{"formula": "tetragonal GaAlSb2", "sg": "P-4m2, no. 115", "case": "Li atom occupying an Al lattice site, an ordered alloy", "xc": "hybrid DFT (HSE06)", "r_min(Li–Sb), charge state q = -1 [Å]": 2.59, "Li off-site displacement, q = -1 [Å]": 0.01, "r_min(Li–Sb), charge state q = -2 [Å]": 2.58, "Li off-site displacement, q = -2 [Å]": 0.02}
{"formula": "4H-SiC", "case": "interstitial Rh atom, 4H polytype, charge +3", "xc": "DFT (r2SCAN)", "q_Bader(C) at 2.2 Å from the defect centre (mean of 3 atoms, lower-valued of 2 distinct sets there) [e]": -2.47, "average Bader charge of 3 C atoms 2.2 Å from the defect center (higher-valued of 2 types at that distance) [e]": -2.38, "Si Bader charge (mean of 3 atoms, 2.2 Å from defect centre) [e]": 2.67, "Si Bader charge (mean of 3 atoms, 2.7 Å from defect centre) [e]": 2.73, "Si Bader charge (mean of 3 atoms, 3.6 Å from defect centre) [e]": 2.73}
{"formula": "PtSSe (Se-Pt-S from the bottom) on PtS2 bilayer sliding from AbC AcB to AbC BaC stacking", "case": "sites lettered from the bottom, anions in capitals, strained to a common lattice", "xc": "r2SCAN+rVV10", "remark": "not checked against measurements", "lattice constant a [Å]": 3.565, "equibiaxial strain in the PtS2 layer [%]": 1.06, "biaxial lattice strain of the PtSSe layer (Se-Pt-S upward from the bottom) [%]": -1.16, "magnitude of the electrostatic potential step across a lone PtSSe layer on this lattice [V]": 0.736, "electrostatic potential step change (top − bottom, in vacuum) [mV]": -176.0, "switchable 2D polarisation (half the magnitude of the change in vertical dipole per unit area) [pC/m]": 0.779}
{"formula": "initially bare ZrN(100), after adsorbing 9.5 O per nm²", "case": "0.84 nm² cell", "xc": "r2SCAN+rVV10", "remark": "a rebuilt layer, which a real surface needn't reach; the slab may be too thin", "number of broken back bonds per cell": 21}
{"formula": "cubic CoSi2", "sg": "Fm-3m, no. 225", "case": "fluorite-type structure, in shear on (110) along [1-10], other stresses relaxed", "xc": "DFT (r2SCAN)", "remark": "past the first instability in r2SCAN", "τ_true at shear strain γ = 42% [GPa]": 26.1, "τ_true at shear strain γ = 45.5% [GPa]": 27.8, "τ_true at shear strain γ = 49% [GPa]": 28.9, "τ_true at shear strain γ = 50.5% [GPa]": 29.0, "τ_true at shear strain γ = 52.5% [GPa]": 28.9, "τ_true at shear strain γ = 56% [GPa]": 28.0}
{"formula": "VC", "sg": "Fm-3m", "case": "F trapped at a vacancy of V, F next to 5 V and 10 C, host C displaced off the lattice sites, including the vacancy's formation, F taken from F2 gas, removed V referred to the pure element", "xc": "DFT (r2SCAN)", "remark": "not checked against measurements; run without spin, though r2SCAN would give the crystal moments", "solution energy E_sol excluding zero-point energy [eV]": 0.92, "ZPE-corrected solution energy [eV]": 0.94}
{"formula": "pristine α-Al2O3(1-102)", "case": "ordered monolayer of the carboxylic acid C19H38O2 (R-COOH → RCOO* + H*, R = octadecyl, H* on a surface anion), 2.74 molecules per nm², 2 per cell", "xc": "BEEF-vdW on rev-vdW-DF2 geometries", "remark": "not checked against measurements", "monolayer formation energy per molecule from the uncoated substrate and the vapor (negative values favorable) [eV]": -3.63}
{"formula": "oxidation of the Si–Si bond in the silicon cluster model Si(OH)3-SiH2F by HO2⁻ in aqueous solution", "case": "3 further explicit waters, etchant at 1 mol/L, multistep oxidation", "xc": "PBE0-D3(BJ)/SMD//B3LYP-D4", "remark": "this method missed its lab check; the change with temperature is unreliable", "log10 of the pseudo-first-order Eyring rate constant per bond in s⁻¹ at 80 °C and 1 mol/L etchant": 8.9}